DFT results

rutile SnO2 (P42/mnm), Cd on Sn's site, net spin 3 μB at charge +1 and 2 μB at charge 0, in a metastable form at charge 0 / HSE06 (remark: from an extrapolated curve; such barriers missed their lab check, and real ones can be far lower) / height of the crossing point above the initial-state minimum in the configuration coordinate diagram, electron capture at q = +1: 0.98 eV
rhombohedral LAO, Bi replacing Al, net magnetization 1 μB (q = +1), 0 μB (q = 0) / HISS (remark: one charge is never the lowest (negative U); such barriers missed their lab check, and real ones can be far lower) / height of the crossing point above the initial-state minimum in the configuration coordinate diagram, electron capture at q = +1: 0.86 eV / activation barrier for capture of an electron at charge +1, Marcus model: 0.35 eV / classical hole capture barrier at charge 0 from the configuration coordinate diagram: 1.19 eV / Marcus activation energy for hole capture by the defect in charge state 0: 0.80 eV
cubic yttrium oxide (No. 206), Ni(Y) center, Y site, CN = 6 (O), d_avg = 2.28 Å, M = 2 μB (q = -1), 1 μB (q = -2), metastable at q = -1 / r2SCAN (remark: one vibration describes it poorly; the host also self-traps holes; from an extrapolated curve; such barriers missed their lab check, and real ones can be far lower) / classical hole capture barrier at charge -2 from the configuration coordinate diagram: 1.21 eV / Marcus activation energy for hole capture by the defect in charge state -2: 0.59 eV
diamond cubic Si (Fd-3m), C on Si's site next to interstitial Fe, net spin 3 μB at charge +1 and 2 μB at charge 0, in a metastable form at charge 0 / HISS (remark: the pair isn't bound at some charges; from an extrapolated curve; such barriers missed their lab check, and real ones can be far lower) / height of the crossing point above the initial-state minimum in the configuration coordinate diagram, electron capture at q = +1: 0.00 eV
4H-silicon carbide, As substituting for Si paired with vanadium substituting for Si, first defect on the hexagonal (h) and second on the cubic (k) Si site, net magnetic moment 1 μB when the charge is +1 and 2 μB when it is 0 / HSE06 (remark: from an extrapolated curve; such barriers missed their lab check, and real ones can be far lower) / classical hole capture barrier at charge 0 from the configuration coordinate diagram: 0.94 eV
α-quartz silica (No. 154), Ga(Si)-Zr(Si), spin-polarized, total moment 1 μB at charge state 0 and 0 μB at charge state -1 / DD-r2SCAN (remark: the pair isn't bound at some charges; from an extrapolated curve; such barriers missed their lab check, and real ones can be far lower) / classical hole capture barrier at charge -1 from the configuration coordinate diagram: 0.62 eV
aluminum nitride, Na(Al) center, total magnetic moment 2 μB for q = 0 and 1 μB for q = -1, metastable configuration at q = -1 / DD-r2SCAN (remark: from an extrapolated curve; such barriers missed their lab check, and real ones can be far lower) / classical hole capture barrier at charge -1 from the configuration coordinate diagram: 0.60 eV
hafnon (hafnium silicate), B(Si) center, spin-polarized, total moment 2 μB at charge state +1 and 1 μB at charge state 0 / r2SCAN (remark: the same atoms are lower as another defect; one charge would lose its carrier to a band; from an extrapolated curve; such barriers missed their lab check, and real ones can be far lower) / classical hole capture barrier at charge 0 from the configuration coordinate diagram: 0.21 eV / Marcus activation energy for hole capture by the defect in charge state 0: 0.22 eV
anatase TiO2 (I41/amd), Fe on Ti's site, net spin 3 μB at charge +1 and 4 μB at charge 0 / HISS (remark: the same atoms are lower as another defect; the host also self-traps holes; from an extrapolated curve; such barriers missed their lab check, and real ones can be far lower) / classical hole capture barrier at charge 0 from the configuration coordinate diagram: 0.00 eV
zinc oxide, In(Zn)-V(O), spin-polarized, total moment 1 μB at charge state +2 and 0 μB at charge state +1 / r2SCAN (remark: one charge is never the lowest (negative U); the pair isn't bound at some charges; one charge would lose its carrier to a band; such barriers missed their lab check, and real ones can be far lower) / height of the crossing point above the initial-state minimum in the configuration coordinate diagram, electron capture at q = +2: 0.21 eV / classical hole capture barrier at charge +1 from the configuration coordinate diagram: 0.34 eV
hexagonal lanthanum oxide, N(O) center, spin-polarized, total moment 1 μB at charge state 0 and 0 μB at charge state -1 / HSE06 (remark: the host also self-traps holes; such barriers missed their lab check, and real ones can be far lower) / classical hole capture barrier at charge -1 from the configuration coordinate diagram: 0.64 eV / Marcus activation energy for hole capture by the defect in charge state -1: 0.58 eV
cubic indium oxide, N(O)-V(In), In site, CN = 6 (O), d_avg = 2.19 Å, M = 1 μB (q = +1), 2 μB (q = 0), metastable at q = +1 / HISS (remark: one charge is never the lowest (negative U); such barriers missed their lab check, and real ones can be far lower) / height of the crossing point above the initial-state minimum in the configuration coordinate diagram, electron capture at q = +1: 0.03 eV / activation barrier for capture of an electron at charge +1, Marcus model: 0.02 eV